[derived from displacements and Berry phases for the dielectric response (r2SCAN+U)] brownmillerite Sr2Fe2O5 (space group Ima2, #46): mean wavenumber of the polar vibrational modes = 184 cm⁻¹
[Ziman's formula (on r2SCAN's electron-phonon coupling, with PBEsol's spin-orbit correction)] BiZr2O2 (space group I4/mmm): temperature coefficient of the phonon-limited resistivity at room temperature (r2SCAN, with any spin-orbit correction) = 0.400 % per K
[Boltzmann equation in the hybrid HSE06] trigonal Mg2VO3 (space group P-3m1, #164) (remark: without scattering by spins): κL anisotropy (max/min) at room temperature from the HSE06 phonon BTE = 1.35, κL along the lowest-κ direction at room temperature (HSE06, BTE) = 23.76 W m-1 K-1, Tr(κph)/3 at room temperature at the HSE06 level = 29.4 W m-1 K-1
[r2SCAN meta-GGA] tetragonal HfGeTe (space group P4/nmm, #129): intermediate principal plasma energy normalized to the largest = 1, solar absorptance αs (flat surface) = 51 %, visible light transmittance of a film 10 nm thick = 26 %, −ε1/ε2 at 633 nm = 0.00, R(633 nm) = 43 %, polarization-dependent reflectance difference (633 nm) = 4 points
[Meep, on r2SCAN] orthorhombic LaPtIn4 (space group Cmcm, #63): dense-line contrast of the mask = 93.2 %, mask-induced best-focus difference between two pitches = 14.0 nm
[r2SCAN meta-GGA] orthorhombic Ca2ZnO3 (space group Cmc2_1, #36): highest Γ-point phonon frequency without LO–TO splitting = 542 cm⁻¹, dominant Raman peak position (120–400 cm⁻¹ window) = 377 cm⁻¹, Raman efficiency of the most intense line between 120 and 400 cm⁻¹ = 43.6 10⁻⁹ per cm and steradian, area of the most intense Raman band in the 120–400 cm⁻¹ range as a percentage of the full-spectrum area = 37 %, differential Raman cross-section per unit volume summed over all non-LO lines between 120 and 400 cm⁻¹ = 104.7 10⁻⁹ per cm and steradian
[r2SCAN meta-GGA] cubic FeBe3 (space group Pm-3m, #221): volumetric mass density = 4.03 g cm⁻³, energy relative to competing phases = 12 meV atom⁻¹, atomization energy per atom = 4.18 eV per atom, Fermi-level density of states = 0.19 per eV per atom
[r2SCAN, with independent particles] rhombohedral MnFe3Si4 (space group R3, #146): k (film, λ = 248 nm) = 1.76, optical constant n of the film at a wavelength of 248 nm = 3.10
[r2SCAN+rVV10, with independent particles] orthorhombic Mn8Ge (space group Fmmm, #69): k (film, λ = 365 nm) = 2.51, optical constant n of the film at a wavelength of 365 nm = 2.74
[r2SCAN, from the Fermi surface] Ca6MgAg2 (space group Immm): average unscreened plasma frequency = 2.77 eV
[r2SCAN+U] triclinic Na2Cu5Ge4O14 (space group P-1, #2): thermal-conductivity-weighted median phonon mean free path Λ50 at room temperature (Boltzmann transport, r2SCAN with Hubbard U) = 30.2 nm, r2SCAN+U BTE 4ph share of heat-carrying phonon scattering at room temperature = 20.7 %
[r2SCAN meta-GGA] tetragonal Hf4N3 (space group I4/mmm, #139): atomic volume = 13.2 A^3/atom
[AMSET (on r2SCAN's bands)] inverse perovskite Ba3SiO: electron mobility in the photodiode = 53.2 cm²/Vs, μh (photodiode) = 25.4 cm²/Vs
[r2SCAN+rVV10, from the optical spectrum] Ti2VMo2 (space group I4/mmm): Drude plasma frequency = 4.92 eV
[r2SCAN meta-GGA] distorted infinite-layer CaFeO2, temperature: 300: proportion of heat-carrying phonon scattering due to four-phonon interactions in an r2SCAN BTE calculation at room temperature = 8.0 %, phonon mean-free-path at a normalised accumulated thermal conductivity of 0.5 at room temperature (Peierls–Boltzmann equation, r²SCAN) = 19.0 nm
[r2SCAN meta-GGA] rhombohedral HgCd4Te5 (space group R3m, #160) (remark: without LO-TO splitting): highest Γ-point phonon frequency = 157 cm⁻¹